With DFT (PBE), we obtain for Zn4TeS3 in P-43m, cubic an ω_max(Γ) of the simulation cell of 275.0 cm-1 and a mixing energy relative to ZnTe and ZnS in the F-43m structure of 51.22 meV/atom.

Calculations on Pb4Te3S in Pm-3m, cubic with r2SCAN meta-GGA yield an ω_max(Γ) of the simulation cell of 83.20 cm-1.